First-principles data

Calculations on aluminum in place of an tungsten atom in amorphous W36Si14N50 (mean over sites) with r2SCAN (remark: not checked against measurements; a learned potential made the glass; the glass settled further at some sites) yield a substitution energy (against bulk Al and bulk W) of -1.31 eV.

Calculations on F at an interstitial site in a-Ga2O3 (at a site where it rests at charge -1 as a fluoride ion, with F bonded to Ga at 1.86 Å, Ga at 2.23 Å, Fermi level at the conduction band minimum, against ½F2) with r2SCAN (remark: a learned potential made the glass; not checked against measurements; one site in one model) yield a formation energy (charge -1) of -3.43 eV.

With r2SCAN, we obtain for a defect pair of a hydrogen interstitial defect and a hydrogen interstitial defect in rutile (titania) (charge +2, C1 symmetry, atom: the other of the defect's two H, with 1 O and 1 Ti as neighbours) (remark: the perfect host has unstable modes in r2SCAN) a single-atom (Einstein) wavenumber (stiffest axis, with all other atoms held) of 3411 cm-1, a single-atom (Einstein) wavenumber (middle axis, with all other atoms held) of 1046 cm-1 and a single-atom (Einstein) wavenumber (softest axis, with all other atoms held) of 733 cm-1.

With PBEsol, we obtain for the band of the antisymmetric Ge-H stretch of GeH2 bonded to Ge and Si (one mode per cell) at the reacting site after the step Ge2H6(g) → Ge2H5* + H* (at neighbouring atoms of two dimers in one row (bare Si and bare Si)) on pristine Si(001)(2×1) (2.4 nm² cell) (remark: the product may have lower forms) a mean length of the stretching bonds of 1.535 Å.

Calculations on α-PdCl2 (110) surface (1.55 nm² cell) with HSE06-D3(BJ)//r²SCAN+rVV10 yield a highest occupied level of the slab (relative to vacuum) of -7.51 eV and a lowest unoccupied level of the slab (relative to vacuum) of -4.96 eV.

Calculations on splitting of H2O* into OH* and H* on the Mo5Si3(110) facet with non-spin-polarized r²SCAN+rVV10//rev-vdW-DF2 in VASP (remark: the same calculation in rev-vdW-DF2 missed its lab check; these minima needn't be the lowest) yield a forward barrier from the local minimum just before the transition state of 0.552 eV and a reverse barrier from the local minimum just after the transition state of 0.884 eV.

Calculations on a Zn atom (bonded to 5 O; 3.25 Å from the defect) at interstitial H (charge -1; as H on metal; nearest metals Zn at 1.6 Å, Zn at 1.7 Å, Zn at 2.9 Å, Ga at 3.0 Å and Zn at 3.2 Å) in Ga-Zn-O in the amorphous phase (Ga:Zn at. ratio 1:2) with r2SCAN (remark: not checked against measurements; a learned potential made the glass; usually not the lowest form at this charge; without the cell's charged background, about 0.2 eV higher per unit of positive charge; with the core hole its sign may differ) yield an initial-state Zn 1s binding-energy shift (relative to its element's mean in the defect-free film) of -0.04 eV and an initial-state Zn 1s binding-energy shift (relative to the same atom without the defect) of -0.04 eV.

With PBEsol ΔSCF on r²SCAN+rVV10 geometries, we obtain for a Si atom (bonded to 2 H and 2 Cl, and to Si of the surface) of intact adsorbed SiH2Cl2 on clean NiSi(010) surface (indexed in Pnma with b as the shortest axis) (coverage 0.89 per nm²) (remark: not checked against measurements; the thin slab distorts; the surface is metastable, as it has a lower form; at best metastable, as a reacted form is lower) a core-level Si 2p3/2 binding-energy shift (relative to Si bonded to 2 H and 2 Cl in gaseous SiH2Cl2, after adding the adsorbate-free surface's work function) of -3.40 eV.

Calculations on a free-standing (001) film of 6 cation layers cut from polar orthorhombic (Pca21) ZrO2 (polar axis c, with 4 H2O taken up on each face per 27 Å² cell, faces named by its polarization as cut) with one-shot HSE06 on r²SCAN+rVV10 orbitals and geometries (remark: not checked against measurements; the film left that phase as it relaxed, and what it became depends on the search) yield an excess energy per surface area (mean of both faces, relative to the crystal and free H2O at 0 K) of -0.800 J/m² and an energy relative to the bulk monoclinic (P21/c) phase and free H2O at 0 K of -159.7 meV per cation.

Calculations on the aqueous cleavage of the Si-O bond of Si(OH)2-O in the ring Si(OH)2O(Si(OH)2O)3 (a cluster model of SiO2) by acid hydrolysis with H3O⁺ (3 further explicit waters, etchant at 1 mol/L, associative path) with ωB97M-V/SMD//B3LYP-D4 (remark: this method missed its lab check; probably too high, as the hydronium must stay beside the bond) yield an electronic energy of the product complex relative to the separated reactants of -34.3 kJ/mol.

Calculations on an O atom (neighbours Ga at 1.86 Å (which has 5 O), In at 2.14 Å (5 O), In at 2.17 Å (4 O); 3.58 Å from the defect) at an O vacancy holding one H (charge 0; as H on metal; the missing O was bonded to 1 In, 1 Ga and 1 Zn; nearest metals Ga at 1.8 Å, In at 2.0 Å, Zn at 2.5 Å, Zn at 2.8 Å and Ga at 3.6 Å) in glassy InGaZnO4 with r2SCAN (remark: not checked against measurements; a learned potential made the glass; it may ionize in a larger cell; this form is never the stable one in HSE06) yield an isotropic ¹⁷O hyperfine coupling of -69.4 MHz, a principal ¹⁷O hyperfine value (smallest in size) of -58.2 MHz, a principal ¹⁷O hyperfine value (middle in size) of -58.4 MHz and a principal ¹⁷O hyperfine value (largest in size) of -91.6 MHz.

With transition-state theory on HSE06-D3(BJ)//r²SCAN+rVV10, we obtain for the reaction MoO2Cl2 → MoO2Cl* + Cl* at a full inhibitor layer of (dimethylamino)trimethylsilane (bound by SiMe3(NMe2) + H* → SiC3H9* + C2H7N; 2.5 per nm²) on OH-terminated amorphous HfO2 (6.7 OH nm⁻²) (1.19 nm² cell, gas at 10 Pa) (remark: not checked against measurements; one patch of a glass that a learned potential made; with estimated vibrations) a log10 of the rate constant of the reaction from the adsorbed state in s⁻¹ (400 °C) of 2.8.

With RPBE//rev-vdW-DF2, we obtain for the reaction Ru(acac)2(CO)2* + H* → Ru(acac)(CO)2* + Hacac* on Ru(0001) (Hacac: acetylacetone (enol), acac: acetylacetonate) (remark: this method puts whole depositions too far uphill) a reaction energy (each species adsorbed separately) of -0.40 eV.

Calculations on randomly placed interstitial O atoms in TiSi2 [Fddd] (6.2 per 100 lattice sites) with PBEsol (remark: the interstitials may not be on their most stable site) yield a density of 4.13 g/cm³ and a volume change from the perfect crystal with as many sites (uncertain by 0.5 points or more) of 4.0 %.

Calculations on the helium–osmium neutral-atom pair in isolation (lowest electronic state found) with scalar-relativistic r²SCAN yield a highest occupied orbital energy (0.35 Å apart) of -6.34 eV, a highest occupied orbital energy (0.4 Å apart) of -6.37 eV, a highest occupied orbital energy (0.45 Å apart) of -6.40 eV, a highest occupied orbital energy (0.5 Å apart) of -6.44 eV, a highest occupied orbital energy (0.6 Å apart) of -6.48 eV and a highest occupied orbital energy (0.7 Å apart) of -6.40 eV.

Calculations on wurtzite ZnO(10-10) (initially clean) at a coverage of 1.5 HCl/nm² (1.34 nm² cell) with RPBE//r²SCAN+rVV10 yield a shift of the vacuum level from the unmodified surface (against the potential deep in the slab) of 0.84 eV.

Calculations on the elementary step CCHCHC(C)CHC* + * → CCHCHCCHC* + C* on Ir(111) with harmonic transition-state theory on optB88-vdW//rev-vdW-DF2 (remark: the same calculation in rev-vdW-DF2 missed its lab check on barriers; the saddle is mainly another motion than the bond's breaking) yield a log10 of the forward rate constant in s⁻¹ (200 °C) of -2.7, a log10 of the forward rate constant in s⁻¹ (300 °C) of 0.1, a log10 of the forward rate constant in s⁻¹ (400 °C) of 2.0 and a log10 of the backward rate constant in s⁻¹ (300 °C, per site at unit coverages) of -0.1.

With r²SCAN+rVV10, we obtain for NH2/NH-terminated a-Si3N4 after NH2 → Br exchange at 1.7 sites/nm² (rearranged structure) (1.16 nm² cell) (remark: one patch of a glass that a learned potential made) a mean Bader charge before the modification (surface Si bonded to 1 Br of the added atoms) of 3.19 e, a mean Bader charge after the modification (surface Si bonded to 1 Br of the added atoms) of 3.08 e, a mean length of the intact back bonds to N before the modification (surface Si bonded to 1 Br of the added atoms) of 1.767 Å and a mean length of the intact back bonds to N after the modification (surface Si bonded to 1 Br of the added atoms) of 1.751 Å.

Calculations on Zr(NEtMe)4 adsorbed on bare Cu(111) (coverage 0.67 per nm², intact) with r²SCAN+rVV10 yield a shortest bond from adsorbate Zr to surface Cu of 3.08 Å, a shortest bond from adsorbate N to surface Cu of 2.17 Å, a largest change in Zr-N bond length on adsorption of 0.107 Å, a largest change in C-N bond length on adsorption of 0.024 Å and a largest change in C-H bond length on adsorption of -0.011 Å.

With optB88-vdW//rev-vdW-DF2, we obtain for the reaction CH3* → CH2* + H* on Al-terminated γ-TiAl(110) (remark: the same calculation in rev-vdW-DF2 missed its lab check) an activation barrier from the adsorbed reactant of 0.97 eV.

With LC-ωPBE, we obtain for a threefold-coordinated Ge atom with one dangling bond and three Ge neighbours, near the interface between GeO2 and Ge(001) (model no. 2) (0.2 Å into the Ge from interface 2, total charge 0, reaction: Ge• + H2 → Ge-H + H) (remark: one path at one site in one model; the released atom ends up bonded, not free; not checked against measurements) a forward barrier of 1.24 eV, a reverse barrier of 1.52 eV and a reaction energy (final less initial state) of -0.28 eV.

Calculations on Sr-doped anatase TiO2 with 1 Sr on the Ti sublattice and 2 H at interstitial sites per 8 f.u. (lowest arrangement found, stress-free, space group P2, the ideal anatase cell's axes a ≤ b, single domain at 0 K and fixed strain) with PBEsol (remark: the same calculation in r2SCAN+rVV10 missed its lab check) yield a permittivity between fields of ±1 MV/cm (along b) of 36.7, a polarization induced by 1 MV/cm (along b, in the stiffer sense) of 3.15 μC/cm², an energy density stored at 1 MV/cm (along b, in the stiffer sense) of 1.57 J/cm³, a polarization induced by 1 MV/cm (along b, in the softer sense) of 3.17 μC/cm² and an energy density stored at 1 MV/cm (along b, in the softer sense) of 1.58 J/cm³.

Calculations on NH3 binding to [Zn(NH3)2(H2O)4]²⁺ in water (giving [Zn(NH3)3(H2O)3]²⁺ + H2O) with r²SCAN-D4/SMD//B3LYP-D4 with no outer waters (remark: the same calculation in ωB97M-V/SMD missed its lab check; the method's mean absolute error on like measurements is 8.8 log units) yield a log10 of the binding constant at 25 °C of 4.3.

Calculations on an In atom (bonded to 5 O at 2.04 to 2.54 Å) in amorphous In-Ga-Zn-O (In:Ga:Zn = 1:3:2) (defect-free, quenched sample 4) with HSE06 on r²SCAN geometries (remark: such values missed their lab check, which had only other elements; a learned potential made the glass) yield a quadrupole coupling C_Q of ¹¹⁵In of -226 MHz.

With LC-ωPBE-D3(BJ)/SMD//B3LYP-D4, we obtain for the aqueous cleavage of the Ge-H bond of GeH(GeH3)2-H (a cluster model of germanium) by OH⁻ (3 further explicit waters, etchant at 1 mol/L, direct path with no adduct) (remark: this method missed its lab check) a Gibbs energy of the reactant complex relative to the separated reactants (25 °C) of 34.3 kJ/mol, a Gibbs energy of the intermediate relative to the separated reactants (with the bond broken and a new group on the center, 25 °C) of 121.2 kJ/mol, a Gibbs energy of the second transition state relative to the separated reactants (H transfer, 25 °C) of 126.1 kJ/mol and a Gibbs energy of the product complex relative to the separated reactants (25 °C) of 24.7 kJ/mol.

Calculations on a Si atom (bonded to 3 O at 1.61 to 1.64 Å and 1 Si at 2.57 Å; 1.3 Å from the defect's centre; 4.9 Å into the amorphous SiO2 from the interface at the Si face (0001) of 4H-SiC) at an O vacancy (charge 0; 4.6 Å into the amorphous SiO2 from the interface at the Si face (0001) of 4H-SiC) in a stack of 4H-SiC substrate with its polar faces covered by nitrided SiO2 with PBEsol ΔSCF on HSE06 geometries (remark: atoms' shifts narrowly missed their lab check; one small model of the interface; the frozen core made Si's shifts 12% too large in test molecules) yield a core-level Si 2p binding-energy shift (relative to the same atom without the defect) of -0.59 eV, an initial-state part of the Si 2p shift (relative to the same atom without the defect) of -0.02 eV and a final-state (screening) part of the Si 2p shift (relative to the same atom without the defect) of -0.57 eV.

With PBE0-D3(BJ), we obtain for the gas-phase reaction VH4 → VH3 + H (remark: not checked against measurements) a bond dissociation enthalpy at 298 K of 155.7 kJ/mol and a reaction entropy at 298 K and 1 bar of 112 J/(mol K).

With scalar-relativistic r²SCAN, we obtain for the barium–tantalum neutral-atom pair in isolation (lowest electronic state found, spin-unrestricted) a net number of unpaired spins (0.4 Å apart) of 1, a net number of unpaired spins (0.45 Å apart) of 1, a net number of unpaired spins (0.5 Å apart) of 1, a net number of unpaired spins (0.6 Å apart) of 1, a net number of unpaired spins (0.7 Å apart) of 3 and a net number of unpaired spins (0.8 Å apart) of 1.

Calculations on the gas-phase ion-pair dissociation e⁻ + CrO2F2 → CrOF2⁺ + O⁻ + e⁻ with B2GP-PLYP-D3(BJ)//ωB97X-D3(BJ) (remark: not checked against measurements; the double hybrid and the other functionals disagree) yield a thermochemical threshold energy at 0 K of 14.98 eV.

With transition-state theory with Eckart tunneling on ωB97M-V//ωB97X-D3(BJ), we obtain for the reaction of Rh(CH2CHCH2)3 with SiHCl3 to form Rh(CH2CHCH2)2(SiCl3) and CH3CHCH2 in the gas phase (remark: not checked against measurements) a log10 of the reaction probability per collision (100 °C, high-pressure limit) of -9.4, a log10 of the reaction probability per collision (200 °C, high-pressure limit) of -8.7, a log10 of the reaction probability per collision (300 °C, high-pressure limit) of -8.2 and a log10 of the reaction probability per collision (400 °C, high-pressure limit) of -7.9.

Calculations on the etch step (*O)3Si(CH3) + HF(g) → (*O)3SiF + CH4(g) (HF replacing CH3) on α-cristobalite SiO2 cut along the (101) plane and hydroxylated to 4.9 Q³ Si–OH groups per nm² (1.63 nm² cell) with transition-state theory on r²SCAN+rVV10 (remark: this method missed its lab check on barriers) yield a log10 of the rate of crossing the barrier in s⁻¹ (from the gas at 1 Torr, per free site, 25 °C) of -22.0, a log10 of the rate of crossing the barrier in s⁻¹ (from the gas at 1 Torr, per free site, 250 °C) of -11.6, a log10 of the rate of crossing the barrier in s⁻¹ (from the gas at 1 Torr, per free site, 600 °C) of -6.0, a log10 of the rate constant of crossing the barrier in s⁻¹ (from the adsorbed state, 25 °C) of -21.5, a log10 of the rate constant of crossing the barrier in s⁻¹ (from the adsorbed state, 250 °C) of -6.9 and a log10 of the rate constant of crossing the barrier in s⁻¹ (from the adsorbed state, 600 °C) of 0.9.

With r²SCAN+rVV10, we obtain for one Al atom adsorbed on a freestanding 1H-MoS2 monolayer bearing one upper-surface V_S, at 4% biaxial tension (where it lands from above, in a periodic sheet of 80 atoms) a highest filled level relative to the vacuum (on the atom's side) of -5.70 eV and a lowest empty level relative to the vacuum (on the atom's side) of -5.45 eV.